compound, case, theory, remark, result
N dangling bond (backed by two Si) with O in place of the N near the interface of SiO2 on Si3N4, "z = 0.4 Å into amorphous Si₃N₄, with z = 0 at interface 1", DFT (r2SCAN), one site in one model; not checked against measurements, passivation reaction energy (negative if exothermic) exchanging atoms with O2 molecules and N2 molecules (Fermi level at mid-gap of amorphous Si3N4) -3.61 eV
"O atom taking the place of an N dangling-bond atom backed by two Si and one Al, near the interface of Si₃N₄ deposited on polar-face Al₀.₂₅Ga₀.₇₅N", "1.1 Å inside a-Si₃N₄, from interface 1, the metal face (0001) of Al₀.₂₅Ga₀.₇₅N against Si₃N₄", hybrid DFT (HSE06), one site in one model; not checked against measurements, passivation reaction energy (negative if exothermic) exchanging atoms with O2 molecules and N2 molecules (Fermi level at mid-gap of Al0.25Ga0.75N) -3.44 eV